- B3AsP2 in Imm2: r2SCAN+rVV10 atomic volume 12.2 Å³/atom
- intermetallic Ni3In2Bi5 in P2/m: r2SCAN+rVV10 atomic volume 25.2 Å³/atom
- NiSi2Se5F in Cmmm: r2SCAN+rVV10 atomic volume 24.4 Å³/atom
- BaNi2SiO6 in P21/m: r2SCAN+U atomic volume 13.0 Å³/atom